compound & system & theory & remark & quadrupole coupling C_Q of ¹¹⁵In [MHz] \\
\hline
a-InGaZnO$_4$ & In atom (bonded to 5 O at 2.05 to 2.23 Å), defect-free, quenched sample 3 & HSE06 on r²SCAN geometries & such values missed their lab check, which had only other elements; a learned potential made the glass & 323 \\